DFT results

(103)-oriented Ca3TeSe2 surface (No. 59) by r2SCAN+rVV10 → surface energy γ 0.51 J m⁻²
(111)-oriented RbK2BiSe3 surface (No. 198) by r2SCAN+rVV10 → surface energy γ 0.40 J m⁻²